Ni2CuSn in I-4m2
functional: DFT-PBEsol
ρ × λ (directional average): 7.366 10⁻¹⁶ Ω m²
ab-plane ρ × λ: 7.619 10⁻¹⁶ Ω m²
ρλ figure of merit for c-axis transport: 6.908 10⁻¹⁶ Ω m²
Poisson's ratio (Voigt–Reuss–Hill average): 0.365
aggregate compressional wave velocity VP: 4.965 km s⁻¹
polycrystalline transverse sound velocity: 2.290 km s⁻¹

Ca3Ag2 in Immm
functional: HISS
density of states N(E) averaged over approximately EF ± 0.2 eV: 0.555 states/eV per atom

Mg2YSi2 in P4/mmm
functional: WC
remark: without LO-TO splitting
top zone-centre optical mode: 482 cm^-1

BClBrI in P21/m
functional: PET-OMat-S+D3(BJ) (machine-learned potential)
wavenumber of the lowest-lying optical phonon at the Brillouin zone centre (negative if imaginary): 23.45 cm^-1

L12 VIr3
functional: DFT (LDA)
E_form: -0.49 eV/atom

HfTaNiSi3 in Amm2
functional: DFT-r2SCAN
V/N: 15.2 Å³ per atom

SrGe2Te3 in P-3m1
functional: DFT-r2SCAN
conduction-band effective mass: 0.22 m0

RbSnSb in R3m
functional: DFT-PBEsol
remark: without LO-TO splitting
top zone-centre optical mode: 172 cm^-1

LiRuP2O6 in R3
functional: DFT-PBEsol
total magnetic moment per atom: 0.10 μ_B/atom

Ni3Zn3Al in R-3m
functional: DFT-r2SCAN
calculated band-gap energy: 0.00 eV

HfSn3O8 in Pmmm
functional: evGW@r2SCAN
calculated minimum vertical band gap: 4.085 eV

Zr3ON in R-3
functional: DFT-PBEsol
density of states N(E) averaged over approximately EF ± 0.2 eV: 0.492 states/eV per atom
G_Hill: 114.3 GPa
E_VRH: 288.1 GPa
C11: 359.2 GPa
C12: 107.8 GPa
C13: 133.1 GPa

LuInSi2O7 in C2
functional: DFT (LDA)
bulk modulus K: 163 GPa

Y2InN in P63/mmc
functional: LAK
density of states N(E) averaged over approximately EF ± 0.2 eV: 0.518 states/eV per atom

bismuth oxysulphide in P-3m1
functional: DFT-r2SCAN
ρ: 8.661 g/cm^3
average nearest-neighbor distance: 2.451 Å
a-axis length: 3.963 Å
lattice parameter c: 6.795 Å
average distance from the Bi site to its 4 nearest neighbors: 2.372 Å

Ba6Co2NiGe3 in Cm
functional: DFT-PBEsol
calculated band-gap energy: 0.00 eV

BiGaO3 in Cm, at 9 GPa
functional: DFT-r2SCAN
V/N: 11.9 Å³ per atom

HfCo3B in Pm-3m
functional: HISS
aggregate compressional wave velocity VP: 6.259 km s⁻¹
polycrystalline transverse sound velocity: 3.439 km s⁻¹
Debye temperature (elastic): 516.1 K

CaZrPd2 in P4/mmm
functional: LDA (VWN)
density of states N(E) averaged over approximately EF ± 0.2 eV: 0.651 states/eV per atom

Sc2CdSe4 in Fd-3m
functional: DFT (LDA)
calculated minimum vertical band gap: 0.211 eV

ZrTa2CN2 in I4mm
functional: DFT-PBEsol
remark: doubtful: this method may have relaxed the cell to another structure than the given one
density of states N(E) averaged over approximately EF ± 0.2 eV: 0.382 states/eV per atom
isotropically averaged Drude plasma energy: 8.270 eV
c-axis unscreened plasma energy: 6.047 eV
ρ × λ (directional average): 6.415 10⁻¹⁶ Ω m²
ρλ figure of merit for c-axis transport: 9.500 10⁻¹⁶ Ω m²

La6Zn3Cd in Amm2
functional: r2SCAN+SOC
E_form: -0.26 eV/atom

Ti2N2Se in P-3m1, on the lattice of Hf2N2Se
functional: AM05
density of states N(E) averaged over approximately EF ± 0.2 eV: 0.252 states/eV per atom

VGaRu2 in P4/mmm
functional: DFT-r2SCAN
wavenumber of the lowest-lying optical phonon at the Brillouin zone centre (negative if imaginary): 135.1 cm^-1